* ZnInSn [F-43m, #216], Ga substituting for Zn (GaZn), 1 in 8: vdW-DF3-opt2 density of states within about 0.4 eV of the Fermi level 0.467 states/eV per atom
* ScRuGa [P-62m, #189], neutral Ga on the Sc site (GaSc), 27-atom cell: r2SCAN meta-GGA density of states within about 0.4 eV of the Fermi level 0.486 states/eV per atom
* Mg2PtPd3 [Cmmm, #65], (100) surface, 8.0 Å film: HSE06 hybrid DFT (remark: doubtful: it includes the strain energy of another functional's geometry) surface energy 1.5 J/m2
* Ru2CoNi3 [P3m1, #156], (11-20) surface, 3.9 Å film: r2SCAN meta-GGA (remark: doubtful: it includes the strain energy of another functional's geometry) surface energy 2.6 J/m2
* NbWS2Se2 [C2/m, #12], two-dimensional crystal, 2 layers: PBEsol+DMFT largest lasting moment of a d shell in the paramagnet 0.142 μB, largest instantaneous moment of a d shell 1.691 μB, mass enhancement of the quasiparticles 1.063
* La2RhNi3Si4 [P-4m2], neutral Si vacancy (site 1 of 3), 30-atom cell: DFT (PBEsol) density of states within about 0.4 eV of the Fermi level 0.635 states/eV per atom
* NbMoSe2Te2 [P-6m2, #187], Bi substituting for Te (BiTe), 1 in 8: DFT (PBEsol) (remark: doubtful: the cells may differ in a second way, such as a distortion that only some of them made, so their differences needn't come from the stated change) density of states within about 0.4 eV of the Fermi level 0.602 states/eV per atom
* ScHCl [R-3m]: rVV10 density of states within about 0.4 eV of the Fermi level 0.280 states/eV per atom
* MnPd8 [I4/mmm], (110) surface, 11.6 Å film: HSE06 hybrid DFT density of states within about 0.2 eV of the Fermi level 0.449 states/eV per atom, spin polarisation near the Fermi level -42.65 %, largest spin moment on one atom 4.382 μB
* CaPb4S5 [Immm, #71]: r2SCAN meta-GGA hole mass (harmonic mean over directions) 0.232 m_e
* CsRbHOCl [Cm], (010) surface, 6.5 Å film: N12 electron affinity 1.9 eV
* Hf2NbTi2C5 [R-3m, #166], neutral Ti on the Nb site (TiNb), 40-atom cell, from the pure elements: DFT (PBEsol) formation energy -0.4 eV
* BaIr [R-3m, #166]: DFT (PBEsol) (remark: doubtful) net magnetic moment 0.2 μB/atom
* half-Heusler TiPtGe [F-43m, #216], vanadium substituting for Ti, 1 in 8: HSE06 hybrid DFT calculated gap between filled and empty levels 0.557 eV, net spin moment of the cell 1 μB, largest spin moment on one atom 1.689 μB
* Ti4ZnAlC2 [Amm2, #38]: HSE06 hybrid DFT calculated band gap 0.0 eV
* OsTlOCl4 [C2/m, #12], two-dimensional crystal, 1 layer: mBEEF (remark: doubtful: it includes the strain energy of another functional's geometry) formation energy -0.8 eV/atom
* CaPtGa2, (010) surface slab, about 10 Å thick: PBEsol+SOC work function 2.8 eV
* PdNi2Al3 [P4/mmm, #123], (101) surface, 5.5 Å film: optB86b-vdW density of states within about 0.2 eV of the Fermi level 0.540 states/eV per atom
* Ti4AuN3 [P63/mmc, #194]: r2SCAN+SOC (remark: doubtful: it includes the strain energy of another functional's geometry) formation energy -1.6 eV/atom
* Ti2Ni3Si4 [P-3m1, #164], (11-20) surface, 5.7 Å film: HSE06 hybrid DFT work function 4.4 eV
* NiPt3Ag2Cu2Al8 [Fmm2, #42]: PET-OMat-S (machine-learned potential) transverse speed of sound in a polycrystal 2.132 km/s, elastic Debye temperature 290.3 K
* NaAgZnSnS4 [I-4]: HSE06 hybrid DFT energy of mixing from Ag2ZnSnS4 and Na2ZnSnS4 in the I-42m structure -1.711 meV/atom
* FeCu4S4 [I-42m, #121], Mn substituting for Fe (MnFe), 1 in 4: PBEsol+DMFT largest lasting moment of a d shell in the paramagnet 3.620 μB, largest instantaneous moment of a d shell 3.807 μB
* HfZr4C4 [I4/m, #87], (101) surface, 11.8 Å film: DFT (PBEsol) surface energy 2.5 J/m2
* Y2Ir3Ga [P63/mmc, #194], Zn substituting for Ga (ZnGa), 1 in 6: PET-OMat-S (machine-learned potential) substitution energy 0.7 eV
* ordered AlAs0.6Sb0.4 [Cm, #8], Te substituting for Sb (TeSb), 1 in 6: r2SCAN meta-GGA calculated widest gap near the Fermi level 1.221 eV, calculated gap between filled and empty levels 0.000 eV
* Nb6Ru7 [R-3m]: r2SCAN meta-GGA density of states within about 0.4 eV of the Fermi level 1.122 states/eV per atom
* CaMgCu2P2 [P-3m1, #164], (11-20) surface, 3.9 Å film: r2SCAN+D4 electron affinity 3.5 eV
* Mn2Cr3FeO8 [R-3m, #166]: HSE06 hybrid DFT calculated widest gap near the Fermi level 2.502 eV, calculated gap between filled and empty levels 2.502 eV, largest spin moment on one atom 4.177 μB
* LaYS2 [R-3m, #166], (11-20) surface, 7.9 Å film: MS-PBEl (remark: doubtful: it includes the strain energy of another functional's geometry) surface energy 1.0 J/m2
* Fe2Co4Ni3Pd [P1, #1]: r2SCAN meta-GGA (remark: doubtful: it includes the strain energy of another functional's geometry) energy of mixing from FeCo2Ni2 and FeCo2Pd2 in the C2/m structure 15.85 meV/atom
* Ni7In3 [C2/m, #12], (100) surface, 13.0 Å film: r2SCAN meta-GGA work function 4.4 eV